Simulation summary

Formula; Symmetry; Case; Functional; Remark; Result
AlFeP2S6; -; sheet; LAK; -; electron affinity 3.69 eV
Ni₂GaAs; Pmc2₁; -; GGA-PBEsol; without LO-TO splitting; highest zone-center phonon 284 cm⁻¹
In₄AlGa₃S₂Se₆; P3m1; -; PBE+D3(BJ); -; volume 26.0 Å³ per atom
CdTeMoO₆; P4̄2₁m; nanosheet, number of layers: 2; rVV10; -; electron affinity 4.99 eV
InGaAl2O6; Cm; N substituting for O (next to 2 Al, 1 Ga and 1 In), 1 in 18; GGA-PBEsol; -; "lattice constant a 12.35 Å; lattice constant b 3.070 Å; lattice constant c 5.911 Å; mean distance from the doped site to its 4 nearest neighbours 2.041 Å; change in volume per atom 0.530 %"
MgZn₃O₄; P4̄3m; -; GGA-PBE; -; "density 4.810 g/cm³; mean distance to the nearest neighbour 1.991 Å; lattice constant a 4.614 Å; mean distance from Zn to its 4 nearest neighbours 2.002 Å; mean distance from Mg to its 4 nearest neighbours 1.984 Å"
HfZrTi₂N₄; I4̄m2; vanadium incorporated on the titanium sublattice (site 2 of 2), 1-in-8 replacement; DFT-LDA; -; "density of states within about 0.4 eV of the Fermi level 0.443 states/eV per atom; spin polarisation near the Fermi level 3.02 %; net spin moment of the cell 0.950 μB; largest spin moment on one atom 0.890 μB"
silver chromium disulfide (AgCrS₂); R3m; (112̄0) surface plane, film 5.2 angstroms in thickness; GGA-PBEsol; -; work function 4.99 eV
Rb4FeSbCl12; P4/mmm; neutral Sb interstitial, 36-atom cell, from the pure elements; PET-OMat-S (machine-learned potential); -; formation energy -1.43 eV
CuAl₄; -; film, in (001) orientation,, ≈12-Å-thick layer, film plane {311} in the underlying cubic frame; GGA-PBE; -; work function 4.25 eV
LaB₅C; P4mm; -; GGA-PBE; -; "elastic constant C33 531.7 GPa; elastic constant C44 97.60 GPa"
Ga₃AsP₂O₁₂; C2; -; GGA-PBEsol; -; static dielectric constant 6.1